Simulation summary

r2SCAN run on K4SSe [P4/mmm] (remark: doubtful: two programs disagree under PBEsol) finished: average lattice thermal conductivity at 300 K = 2.662 W/mK, lattice thermal conductivity perpendicular to the c axis at 300 K = 2.772 W/mK
HSE06 run on ordered Ta0.5Nb0.5P [Pmm2], +0.75% biaxial strain in the (010) plane finished: volume per atom = 15.8 Å³ per atom
r2SCAN run on Ga7P5Sb2 [R3m], on the lattice of In7P5Sb2 (remark: without LO-TO splitting) finished: highest phonon wavenumber at q = 0 (without LO–TO splitting) = 285 1/cm
HSE06 run on WZnAl2 intermetallic [I-4m2], +2% biaxial strain in the (001) plane, other dimensions held finished: strain energy = 14.18 meV per atom, mean in-plane stress (negative in compression) = 7.412 GPa
PBEsol run on NiLi3 [P4/mmm] finished: near-Fermi-level density of states (DOS, window half-width ≈ 0.2 eV) = 0.622 states/eV per atom, Fermi velocity averaged over the Fermi surface = 4.584 10⁵ m/s, G_VRH = 11.70 GPa, Young's modulus (Voigt–Reuss–Hill average) = 31.14 GPa, c11 = 63.20 GPa, c12 = 9.08 GPa
r2SCAN run on mercury gallium oxide Hg2Ga2O5 [R3m] finished: crystal density = 8.934 g/cm^3, ⟨d_NN⟩ = 2.045 Å, lattice parameter a = 3.244 Å, c = 37.96 Å, average Hg-site bond length (4 nearest neighbors) = 2.227 Å
PET-MAD-S 1.6 (machine-learned potential) run on magnesium strontium fluoride MgSrF2 [R-3m] finished: K_0 = 45 GPa
HSE06 run on strontium rhodium oxide SrRhO3 [Imma] finished: magnetic moment per atom = 0.20 μB/atom
r2SCAN run on VCu intermetallic [Cmmm], on the lattice of VIr finished: near-Fermi-level density of states (DOS, window half-width ≈ 0.2 eV) = 1.283 states/eV per atom, Fermi velocity averaged over the Fermi surface = 1.896 10⁵ m/s, direction-averaged Drude plasma frequency = 3.318 eV, direction-averaged ρλ = 11.31 10⁻¹⁶ Ω m²
LDA run on rubidium potassium thallium iodide Rb2KTlI4 [P2/m] finished: minimum optical phonon frequency ω_min at the Γ point (imaginary modes negative) = 20.91 1/cm, average ε_∞ = 3.692, mean long-wavelength refractive index = 1.921
AM05 run on Ag5Al [P4/mmm], at 3 GPa finished: calculated E_gap = 0.00 eV
PBEsol run on B1 zirconium(III) nitride, +1.5% biaxial strain in the (111) plane finished: intrinsic resistivity at 300 K = 12.2 micro-ohm cm [experiment: unstrained ZrN (cubic (A1), Fm-3m): resistivity = 13.6 μΩ cm]